Ga3PAs2 (Immm, #71), on the lattice of In3PAs2 | HSE06 | calculated electronic band gap 0.00 eV